AlTaNi2 [P4/mmm] by PBEsol -> wavenumber of the lowest-lying optical phonon at the Brillouin zone centre (negative if imaginary) 142.8 cm-1
PbNi2Cl6 [P-31m] by PBEsol -> wavenumber of the lowest-lying optical phonon at the Brillouin zone centre (negative if imaginary) 57.00 cm-1
Mn2AlAu [P4/mmm] by PBEsol -> wavenumber of the lowest-lying optical phonon at the Brillouin zone centre (negative if imaginary) 152.2 cm-1
HfTiV2Pd12 [I4/mmm] by MACE-MPA-0 (machine-learned potential) -> wavenumber of the lowest-lying optical phonon at the Brillouin zone centre (negative if imaginary) 62.63 cm-1
Pt2MoS4Se2 [P-6m2] by GFN1-xTB (tight binding) (remark: doubtful: this method may have relaxed the cell to another structure than the given one) -> wavenumber of the lowest-lying optical phonon at the Brillouin zone centre (negative if imaginary) -158.8 cm-1
Al6NAs5 [R3] by PBEsol -> wavenumber of the lowest-lying optical phonon at the Brillouin zone centre (negative if imaginary) 73.39 cm-1
ScRh4Ga3 [R-3m] by HSE06 -> wavenumber of the lowest-lying optical phonon at the Brillouin zone centre (negative if imaginary) 120.4 cm-1
Ba2IrCuGa4 [Amm2] by PET-MAD-S 1.6 (machine-learned potential) -> wavenumber of the lowest-lying optical phonon at the Brillouin zone centre (negative if imaginary) 53.62 cm-1
36H-SiC [P3m1], +1% biaxial strain in the (0001) plane by r2SCAN -> wavenumber of the lowest-lying optical phonon at the Brillouin zone centre (negative if imaginary) 26.86 cm-1
Lu3Ru2Zn4 [C2/m] by PBEsol -> wavenumber of the lowest-lying optical phonon at the Brillouin zone centre (negative if imaginary) 67.44 cm-1
BaMg2Hg3O6 [C2/m] by r2SCAN -> wavenumber of the lowest-lying optical phonon at the Brillouin zone centre (negative if imaginary) 32.27 cm-1
Fe2ZnSi [P4/mmm] by PBEsol -> wavenumber of the lowest-lying optical phonon at the Brillouin zone centre (negative if imaginary) 201.9 cm-1